DFT results

Task: estimate the r²SCAN + SOC result for holes in Ca2PtO4 (Cmmm).
Answer: S at carrier concentration 1e+18 cm⁻³ and T = 600 K 724 μV/K, S at carrier concentration 1e+19 cm⁻³ and T = 600 K 526 μV/K, S at carrier concentration 1e+20 cm⁻³ and T = 600 K 330 μV/K and S at carrier concentration 1e+21 cm⁻³ and T = 600 K 148 μV/K

Q: What does r²SCAN give for SbO(AsO4) (C2/c)?
A: The static dielectric constant is 8.0.

Task: estimate the r²SCAN + SOC result for electrons in Mg₂TaN₃ (Cmc2₁).
Answer: highest power factor normalised by the relaxation time at 300 K with a Seebeck coefficient of magnitude no less than 100 microvolts per K 7.4 ×10¹⁰ W/(m K² s)

Task: estimate the r²SCAN result for CsBrO3 (R3m).
Answer: largest ω_LO among the polar modes 832 cm-1